Computed values

formula; space group; system; functional; density of states within about 0.2 eV of the Fermi level [states/eV per atom]; mean Fermi velocity [10⁵ m/s]; energy relative to the unstrained cell [meV/atom]; mean in-plane stress, positive in tension [GPa]
Sn2CuAu; #164; -1.6% biaxial strain in the (10-10) plane; DFT-PBEsol; 0.316; 11.59; 2.871; -1.621